Computed values

- 0.25 ML O(fcc)/Ir(111)-(2×2), C atom (in C2H5; bonded to 2 H and C, and to O of the surface) of reacted AlEt3 (split into C4H10Al (on Ir and O) and C2H5 (on O)), coverage 0.98 per nm²: RPBE ΔSCF on r2SCAN+rVV10 geometries (remark: not checked against measurements; other products may be lower) core-level C 1s binding-energy shift (relative to C bonded to 2 H, C and Al in gaseous AlEt3, after adding the adsorbate-free surface's work function) 1.97 eV
- hydroxylated α-quartz SiO2(0001) (9.7 geminal OH/nm²), C atom (bonded to 3 H and In; one of 3 alike) of intact adsorbed InMe3, coverage 0.70 per nm²: PBEsol ΔSCF on r2SCAN+rVV10 geometries (remark: not checked against measurements) core-level C 1s binding-energy shift (relative to C bonded to 3 H and In in gaseous InMe3) -0.78 eV
- bare Mo(110) slab, C atom (in CF; bonded to F, and to 4 Mo of the surface) of reacted CF2 (split into CF (on Mo) and F (on Mo)), coverage 0.89 per nm²: r2SCAN ΔSCF on r2SCAN+rVV10 geometries (remark: not checked against measurements; other products may be lower) core-level C 1s binding-energy shift (relative to C bonded to 2 F in gaseous CF2, after adding the adsorbate-free surface's work function) -9.23 eV, initial-state part of the C 1s shift (relative to C bonded to 2 F in gaseous CF2, after adding the adsorbate-free surface's work function) -3.06 eV, final-state (screening) part of the C 1s shift (relative to C bonded to 2 F in gaseous CF2, after adding the adsorbate-free surface's work function) -6.17 eV
- hydroxylated m-HfO2(-111) slab with 2.3 singly coordinated and 2.3 bridge-bonded OH groups per nm² of surface, C atom (bonded to 3 H and N; one of 3 alike) of intact adsorbed NMe3, coverage 0.76 per nm²: PBEsol ΔSCF on r2SCAN+rVV10 geometries (remark: not checked against measurements) core-level C 1s binding-energy shift (relative to C bonded to 3 H and N in gaseous NMe3) -0.85 eV
- Si(100)-(2×1), with one H on each dimer atom, C atom (in C2H4O2; bonded to 2 O and C, and to Si of the surface) of reacted acetic acid (inserted into a surface Si-Si bond), coverage 0.85 per nm²: HSE06 ΔSCF on r2SCAN+rVV10 geometries (remark: not checked against measurements; other products may be lower) core-level C 1s binding-energy shift (relative to C bonded to 2 O and C in gaseous AcOH) -3.42 eV
- amorphous Al2O3 with 7.2 F atoms/nm², C atom (bonded to 3 H and C; C-C 1.53 Å) of intact adsorbed AlEt3, coverage 0.90 per nm²: PBEsol ΔSCF on r2SCAN+rVV10 geometries (remark: not checked against measurements; one small patch, and a learned potential made the glass; the surface is metastable, as it has a lower form; partly dissociated, with a bond stretched by over 18%; a bond of the surface opens) core-level C 1s binding-energy shift (relative to C bonded to 3 H and C in gaseous AlEt3) 0.56 eV
- Ru(0001) slab with H adatoms in threefold fcc sites at full monolayer coverage, C atom (in C2H5O; bonded to 3 H and C) of reacted MeCHO (turned into C2H5O (with H from the slab, on Ru)), coverage 0.99 per nm²: r2SCAN ΔSCF on r2SCAN+rVV10 geometries (remark: not checked against measurements; other products may be lower; the hole is probably overscreened in this small cell) core-level C 1s binding-energy shift (relative to C bonded to 3 H and C in gaseous MeCHO, after adding the adsorbate-free surface's work function) -1.60 eV, final-state (screening) part of the C 1s shift (relative to C bonded to 3 H and C in gaseous MeCHO, after adding the adsorbate-free surface's work function) -1.91 eV
- β-Si3N4(0001) with 6.0 NH2 and 6.0 NH per nm², C atom (in C9H24HfN3; bonded to 2 H, N and C; one of 3 alike) of the adsorbed product of the step N-H* + Hf(NEtMe)4 → N-Hf(NEtMe)3* + HNEtMe, coverage 0.67 per nm²: HSE06 ΔSCF on r2SCAN+rVV10 geometries (remark: not checked against measurements; the product may have lower forms) core-level C 1s binding-energy shift (relative to C bonded to 2 H, N and C in gaseous Hf(NEtMe)4) -1.41 eV
- 4H-SiC (P63mc), Ti on Si's site, 4H polytype, charge 0, on the Si site with 4 C at 1.88 to 1.89 Å, atom: C with 4 Si at 1.90 to 1.91 Å, 3.1 Å from the defect: HSE06 ΔSCF on r2SCAN geometries (remark: such values missed their lab check) core-level C 1s binding-energy shift (relative to the same site in the perfect crystal) 0.10 eV, core-level C 1s binding-energy shift (relative to the mean over C's sites in the perfect crystal) 0.13 eV
- hydroxylated MgO(111), with 13.1 bridging OH per nm², C atom (in C6H18HfN3; bonded to 3 H and N; one of 6 alike) of the adsorbed product of the step O-H* + Hf(NMe2)4 → O-Hf(NMe2)3* + HNMe2, coverage 1.09 per nm²: r2SCAN ΔSCF on r2SCAN+rVV10 geometries (remark: not checked against measurements; the product may have lower forms) core-level C 1s binding-energy shift (relative to C bonded to 3 H and N in gaseous Hf(NMe2)4) -2.76 eV, initial-state part of the C 1s shift (relative to C bonded to 3 H and N in gaseous Hf(NMe2)4) -1.86 eV, final-state (screening) part of the C 1s shift (relative to C bonded to 3 H and N in gaseous Hf(NMe2)4) -0.90 eV
- bare Cu(111), C atom (in C5H5; bonded to H and 2 C, and to Cu of the surface; one of 4 alike) of the adsorbed product of the step RuCp2 → Ru(C5H5)* + C5H5*, coverage 1.14 per nm²: PBEsol ΔSCF on r2SCAN+rVV10 geometries (remark: not checked against measurements; the product may have lower forms) core-level C 1s binding-energy shift (relative to C bonded to H, 2 C and Ru in gaseous RuCp2, after adding the adsorbate-free surface's work function) -1.11 eV
- bare W(110) slab, C atom (bonded to 3 H and N; one of 3 alike) of intact adsorbed NMe3, coverage 0.88 per nm²: RPBE ΔSCF on r2SCAN+rVV10 geometries (remark: not checked against measurements) core-level C 1s binding-energy shift (relative to C bonded to 3 H and N in gaseous NMe3, after adding the adsorbate-free surface's work function) -0.87 eV
- clean (010) face of orthorhombic NiSi (Pnma, shortest axis b), C atom (in C2H3O; bonded to O and C, and to Si and Ni of the surface) of reacted acetic acid (split into C2H3O (on Ni and Si) and OH (on Si)), coverage 0.89 per nm²: r2SCAN ΔSCF on r2SCAN+rVV10 geometries (remark: not checked against measurements; the thin slab distorts; the surface is metastable, as it has a lower form; other products may be lower) core-level C 1s binding-energy shift (relative to C bonded to 2 O and C in gaseous AcOH, after adding the adsorbate-free surface's work function) -6.20 eV, initial-state part of the C 1s shift (relative to C bonded to 2 O and C in gaseous AcOH, after adding the adsorbate-free surface's work function) -1.14 eV, final-state (screening) part of the C 1s shift (relative to C bonded to 2 O and C in gaseous AcOH, after adding the adsorbate-free surface's work function) -5.06 eV